triclinic AgHg2InSe4 (P1)
functional: PBEsol
energy relative to the I-42m order: 4.465 meV/atom

orthorhombic MgGa2SnN4 (Pmm2)
functional: r2SCANh
remark: doubtful: it includes the strain energy of another functional's geometry
energy relative to the I-42m order: 46.61 meV/atom